Computed values

DFT (PBEsol) run on TaIrSi2 (space group Pmn21), (110) surface, 10.0 Å film finished: near-Fermi-level density of states (DOS, window half-width ≈ 0.2 eV) = 0.472 states/eV per atom
DFT (PBEsol) run on (001) monoclinic MnFe₂Co₂ surface (space group C2/m, no. 12), slab thickness = 8.9 Å finished: near-Fermi-level density of states (DOS, window half-width ≈ 0.2 eV) = 1.083 states/eV per atom, spin polarisation of the electronic states near the Fermi level = 2.39 %, highest spin moment of any atom = 2.659 μ_B
DFT-LDA run on (001) cubic LiZn surface (space group Fd3̄m, no. 227), slab thickness = 7.4 Å finished: near-Fermi-level density of states (DOS, window half-width ≈ 0.2 eV) = 0.494 states/eV per atom
DFT (PBE) run on corundum-type Ti2O3 (space group R-3c), (0001) surface, 7.0 Å film finished: near-Fermi-level density of states (DOS, window half-width ≈ 0.2 eV) = 1.263 states/eV per atom
DFT (PBE) run on monoclinic Ta₅Nb (space group P2/m, no. 10) finished: near-Fermi-level density of states (DOS, window half-width ≈ 0.2 eV) = 1.302 states/eV per atom
DFT (PBEsol) run on tetragonal dicobalt boride (Co₂B) (space group I4/mcm, no. 140), (101)-oriented surface, slab thickness = 8.0 Å finished: near-Fermi-level density of states (DOS, window half-width ≈ 0.2 eV) = 1.204 states/eV per atom, spin polarisation of the electronic states near the Fermi level = -57.32 %, highest spin moment of any atom = 1.210 μ_B
DFT (PBEsol) run on Hf (space group Fm-3m), (110) surface, 9.4 Å film finished: near-Fermi-level density of states (DOS, window half-width ≈ 0.2 eV) = 1.302 states/eV per atom
rev-vdW-DF2 run on InBP2 (space group R3m) finished: near-Fermi-level density of states (DOS, window half-width ≈ 0.2 eV) = 0.054 states/eV per atom
DFT (PBEsol) run on indium bismuthide (InBi), slab cut parallel to the (100) plane, around 12 angstroms thick, outermost bismuth swapped out for phosphorus (remark: doubtful) finished: near-Fermi-level density of states (DOS, window half-width ≈ 0.2 eV) = 0.240 states/eV per atom
DFT-LDA run on (100) monoclinic AuCu₂Sn₃ surface (space group C2/m, no. 12), slab thickness = 10.9 Å finished: near-Fermi-level density of states (DOS, window half-width ≈ 0.2 eV) = 0.425 states/eV per atom
DFT (PBE) run on (111) Cu3Au-type NaPb₃ surface, slab thickness = 16.8 Å (remark: doubtful) finished: near-Fermi-level density of states (DOS, window half-width ≈ 0.2 eV) = 0.544 states/eV per atom
DFT (PBE) run on molybdenum (Mo), (110)-oriented surface, slab thickness = 11.1 Å finished: near-Fermi-level density of states (DOS, window half-width ≈ 0.2 eV) = 0.844 states/eV per atom
r2SCAN meta-GGA run on (100) orthorhombic Cu₃Al surface (space group Pmmn, no. 59), slab thickness = 8.5 Å finished: near-Fermi-level density of states (DOS, window half-width ≈ 0.2 eV) = 0.372 states/eV per atom
revPBE run on niobium (Nb), (110)-oriented surface, slab thickness = 4.7 Å finished: near-Fermi-level density of states (DOS, window half-width ≈ 0.2 eV) = 1.398 states/eV per atom
DFT (PBEsol) run on TiTaC, slab cut parallel to the (112̄0) plane, around 9 angstroms thick, outermost tantalum swapped out for niobium finished: near-Fermi-level density of states (DOS, window half-width ≈ 0.2 eV) = 0.791 states/eV per atom
DFT (PBE) run on (112̄0) rhombohedral HfZrC₂ surface (space group R3̄m, no. 166), slab thickness = 8.2 Å finished: near-Fermi-level density of states (DOS, window half-width ≈ 0.2 eV) = 0.397 states/eV per atom